Task: estimate the PBE0-D3(BJ) result for the gas-phase reaction Hf(NHEt)(NMe2)3 → HfH(NMe2)3 + HN=CHMe.
Answer: absolute wavenumber of the transition state's imaginary normal mode 103 1/cm, length of the C-H bond being cleaved at the first-order saddle point 2.151 angstrom, length of the Hf-N bond being cleaved at the first-order saddle point 2.348 angstrom and internuclear distance of the partially formed Hf-H bond in the activated complex 1.934 angstrom

Task: estimate the PBE0-D3(BJ)/SMD//B3LYP-D4 result for the aqueous cleavage of the Si-O bond of Si(OSiH3)2(NH2)-OSiH3 (a cluster model of silicon oxynitride) by HF (3 further explicit waters, etchant at 1 mol/L, associative path) (remark: this method missed its lab check; the change with temperature is unreliable; probably overstates the barrier, as another protonated group would leave first).
Answer: log10 of the per-bond transition state theory rate in s⁻¹ at 80 °C in 1 M etchant 6.2